optB88-vdW gives chalcopyrite ZGP (I-42d) an elastic stiffness c44 of 45.63 GPa, a Poisson's ratio from the Hill-averaged bulk and shear moduli of 0.253, a vL (polycrystal) of 5.676 km/s, a polycrystalline shear wave velocity of 3.262 km/s and a Debye characteristic temperature from elastic data of 392.0 K. Measurements on it find a Debye temperature of 420 K (chalcopyrite).
PET-OMAD-S (machine-learned potential) gives VIr2Zn (P4/mmm) an elastic stiffness c44 of 125.0 GPa, a Poisson's ratio from the Hill-averaged bulk and shear moduli of 0.327, a vL (polycrystal) of 4.845 km/s, a polycrystalline shear wave velocity of 2.458 km/s and a Debye characteristic temperature from elastic data of 344.6 K.
PET-OMat-S (machine-learned potential) predicts that NaRhSe2 (R3m) has an elastic stiffness c44 of 12.81 GPa and a Poisson's ratio from the Hill-averaged bulk and shear moduli of 0.335.
MACE-MPA-0 (machine-learned potential) predicts that indium(III) phosphate (I-4) has an elastic stiffness c44 of 12.26 GPa, a Poisson's ratio from the Hill-averaged bulk and shear moduli of 0.224, a vL (polycrystal) of 3.284 km/s, a polycrystalline shear wave velocity of 1.958 km/s and a Debye characteristic temperature from elastic data of 243.7 K.
PET-OMat-S (machine-learned potential) predicts that PdPt2Si2 (P4/mbm) has an elastic stiffness c44 of 28.94 GPa, a Γ-point frequency of the computational cell's topmost phonon branch of 406.2 1/cm, a Poisson's ratio from the Hill-averaged bulk and shear moduli of 0.409, a vL (polycrystal) of 4.316 km/s, a polycrystalline shear wave velocity of 1.692 km/s and a Debye characteristic temperature from elastic data of 233.0 K.
PBEsol predicts that Hg5S2Se2Te (I-4m2) has an elastic stiffness c44 of 20.32 GPa, a Poisson's ratio from the Hill-averaged bulk and shear moduli of 0.378, a vL (polycrystal) of 3.009 km/s, a polycrystalline shear wave velocity of 1.335 km/s and a Debye characteristic temperature from elastic data of 146.7 K.
PET-MAD-S 1.6 (machine-learned potential) predicts that CaCuBi (P-62m) has an elastic stiffness c44 of 36.40 GPa, a Poisson's ratio from the Hill-averaged bulk and shear moduli of 0.278, a vL (polycrystal) of 3.448 km/s, a polycrystalline shear wave velocity of 1.912 km/s and a Debye characteristic temperature from elastic data of 221.1 K.
HSE06 gives CsAgO (I4/mmm) an elastic stiffness c44 of 5.82 GPa, a Poisson's ratio from the Hill-averaged bulk and shear moduli of 0.333, a vL (polycrystal) of 2.598 km/s, a polycrystalline shear wave velocity of 1.299 km/s and a Debye characteristic temperature from elastic data of 143.2 K.